formula, space group, method, result
MgZnPdO4, Imma, HSE06 hybrid DFT, calculated Eg (direct) 2.40 eV; calculated E_gap with SO coupling 2.41 eV
monoclinic K₃La₂BiS₆, "C2/m, No. 12", HSE06 hybrid DFT, calculated Eg (direct) 3.79 eV; calculated E_gap with SO coupling 3.17 eV; calculated spin-orbit-corrected direct band-gap energy 3.20 eV
monoclinic Cs₂IrO₂F₄, "C2/m, No. 12", HSE06 hybrid DFT, calculated Eg (direct) 1.83 eV
monoclinic Ag₂SnF₆, "P2₁/c, No. 14", HSE06 hybrid DFT, calculated Eg (direct) 3.62 eV; calculated E_gap with SO coupling 3.46 eV; calculated spin-orbit-corrected direct band-gap energy 3.54 eV
monoclinic LaCO, "C2/m, No. 12", HSE06 hybrid DFT, calculated Eg (direct) 4.42 eV; calculated E_gap with SO coupling 4.43 eV
monoclinic K₂Np₂VS₆, "C2/m, No. 12", HSE06 hybrid DFT, calculated Eg (direct) 1.51 eV
monoclinic Rb₂RhCl₄F₂, "C2/m, No. 12", HSE06 hybrid DFT, calculated Eg (direct) 1.84 eV
hexagonal BaCuP, "P6₃/mmc, No. 194", HSE06 hybrid DFT, calculated Eg (direct) 0.69 eV; calculated E_gap with SO coupling 0.29 eV; calculated spin-orbit-corrected direct band-gap energy 0.68 eV
trigonal RbPbRhCl₆, "P312, No. 149", HSE06 hybrid DFT, calculated Eg (direct) 3.03 eV; calculated E_gap with SO coupling 2.87 eV; calculated spin-orbit-corrected direct band-gap energy 2.99 eV
triclinic CuZrF₆, "P1̄, No. 2", HSE06 hybrid DFT, calculated Eg (direct) 4.73 eV
monoclinic Li₃MnTaO₆, "C2, No. 5", HSE06 hybrid DFT, calculated Eg (direct) 4.00 eV; calculated E_gap with SO coupling 3.79 eV
monoclinic MgIn₂O₄, "Cm, No. 8", r2SCAN meta-GGA, calculated Eg (direct) 1.96 eV